Relaxed structures from a DFT study of F on S's site in free-standing monolayer WS2 (2H) under 4% biaxial tension

They can include metastable forms and reference structures, such as a clean host or a free molecule. Learned potentials proposed many of the starting structures, and made any amorphous part.

A slab (FS71W36, net moment 1 μB), relaxed in rev-vdW-DF2:
108
Lattice="19.801 0 0 -9.9005 17.1482 0 0 0 19" pbc="T T F"
S 3.368 1.891 7.919
S 1.671 4.829 7.919
S 6.626 1.901 7.974
S 9.908 1.905 7.99
S 13.2 1.907 7.994
S 16.501 1.923 7.997
S -1.672 4.716 8.014
S 4.973 4.776 7.969
S 8.266 4.768 7.987
S 11.559 4.767 8.002
S 14.853 4.766 8.015
S -3.302 7.604 8.017
S -0.01 7.612 7.996
S 3.309 7.645 7.974
S 6.612 7.632 7.987
S 9.91 7.627 8.003
S 13.205 7.622 8.014
S -4.956 10.476 8.016
S -1.659 10.472 8.004
S 1.644 10.479 7.99
S 4.953 10.486 7.99
S 8.258 10.485 8.002
S 11.553 10.483 8.014
S -6.616 13.345 8.018
S -3.311 13.334 8.004
S -0.008 13.333 7.994
S 3.296 13.336 7.988
S 6.601 13.336 7.994
S 9.904 13.339 8.015
S -8.303 16.2 8.015
S -4.963 16.192 7.996
S -1.653 16.19 7.99
S 1.647 16.193 7.988
S 4.948 16.194 7.986
S 8.266 16.187 7.997
S 0.019 1.916 8.059
W 1.765 2.924 9.386
W 3.282 0.019 9.515
W 6.6 0.004 9.519
W 16.5 0 9.519
W 4.973 2.858 9.493
W 8.258 2.859 9.519
W 11.551 2.857 9.529
W 14.841 2.853 9.539
W 0.007 5.691 9.514
W 3.311 5.736 9.493
W 6.612 5.723 9.513
W 9.905 5.717 9.531
W 13.201 5.715 9.545
W -4.948 8.568 9.549
W -1.65 8.565 9.537
W 1.653 8.571 9.518
W 4.954 8.58 9.519
W 8.254 8.578 9.531
W 11.553 8.576 9.545
W -6.604 11.437 9.549
W -3.302 11.431 9.541
W -0.003 11.428 9.528
W 3.297 11.432 9.522
W 6.599 11.433 9.529
W 9.9 11.434 9.546
W -4.958 14.295 9.538
W -1.655 14.29 9.529
W 1.647 14.288 9.522
W 4.947 14.288 9.522
W 8.241 14.284 9.539
W -0.002 17.146 9.522
W 3.296 17.146 9.522
W 19.759 -0.001 9.551
W 18.13 2.822 9.551
W 16.507 5.698 9.557
W 11.538 14.305 9.557
F -0.381 1.686 10.879
S 3.276 1.937 11.011
S 6.601 1.91 11.048
S 1.666 4.726 11.01
S 4.954 4.766 11.029
S 3.305 7.62 11.048
S 9.899 1.902 11.057
S 13.19 1.896 11.064
S 16.479 1.891 11.069
S -1.619 4.724 11.073
S 8.25 4.763 11.055
S 11.547 4.759 11.069
S 14.847 4.754 11.081
S -3.292 7.612 11.08
S 0.011 7.599 11.051
S 6.6 7.621 11.055
S 9.898 7.62 11.069
S 13.201 7.619 11.081
S -4.949 10.48 11.079
S -1.646 10.475 11.069
S 1.65 10.473 11.056
S 4.946 10.479 11.057
S 8.244 10.479 11.07
S 11.549 10.48 11.081
S -6.604 13.349 11.081
S -3.302 13.343 11.069
S -0.002 13.336 11.059
S 3.296 13.336 11.055
S 6.586 13.333 11.064
S 9.89 13.339 11.081
S -8.269 16.242 11.073
S -4.964 16.216 11.052
S -1.655 16.199 11.056
S 1.647 16.192 11.055
S 4.948 16.194 11.053
S 8.226 16.183 11.069
